Calculated properties

formula	symmetry	case	functional	remark	result
Cr₆SnSi	No. 143	-	LDA	doubtful: it includes the strain energy of another functional's geometry	total-energy difference E − E(ordered Pm-3) -10.21 meV per atom
MoP2	Cmc21	-	PBEsol+DMFT	-	largest long-lived d-shell local moment in the paramagnetic state 0.051 μ_B; largest instantaneous d-shell magnetic moment 1.706 μ_B; quasiparticle mass enhancement 1.079
YGe3	Cmcm	-	PET-MAD-S 1.6 (machine-learned potential)	-	Voigt–Reuss–Hill shear modulus 52.04 GPa; Young's modulus E in the Hill approximation 127.3 GPa; ν_H 0.223; aggregate compressional wave velocity V_P 4.862 km/s; isotropic aggregate V_S 2.903 km/s; Debye temperature from elastic constants 348.8 K
Ti2Ag	I4/mmm	+1.5% uniaxial strain along [100]	WC	-	near-Fermi-level density of states (DOS, window half-width ≈ 0.2 eV) 0.646 states/eV per atom; average electron speed at the Fermi level 3.431 10⁵ m/s
Lu₂Si₂S₇	No. 12	-	MACE-MPA-0 (machine-learned potential)	-	volume per atom 24 A^3/atom
silver(I) arsenate	No. 218	-	WC	-	near-Fermi-level density of states (DOS, window half-width ≈ 0.4 eV) 0.306 states/eV per atom
ditantalum boride	No. 140	uniaxial [100] strain of +1.5%	vdW-DF-cx	-	near-Fermi-level density of states (DOS, window half-width ≈ 0.2 eV) 0.475 states/eV per atom
Mo₂SnS₃Se₃	No. 156	-	TASK	-	near-Fermi-level density of states (DOS, window half-width ≈ 0.2 eV) 0.237 states/eV per atom
Cr₂TaMoC₄	No. 8	-	r2SCAN	-	density 9.195 g/cm³; average nearest-neighbor distance ⟨d_NN⟩ 2.089 Å; cell parameter a 9.909 Å; unit cell dimension b 5.714 Å; unit cell dimension c 7.382 Å; interaxial angle β in the conventional cell 132.2 deg
AgCuZnSiS4	I-4	-	HSE06	-	ΔE_f -0.6 eV atom⁻¹
Sc₂PSb	No. 194	at the lattice parameters of Sc₂PBi	HISS+SOC	-	near-Fermi-level density of states (DOS, window half-width ≈ 0.2 eV) 0.134 states/eV per atom
Bi₂Se₂Te	No. 160	-	GFN1-xTB (tight binding)	-	Voigt–Reuss–Hill shear modulus 14.52 GPa; Young's modulus E in the Hill approximation 39.67 GPa; ΔE (vs. Pm phase) -8.24 meV per atom; ν_H 0.366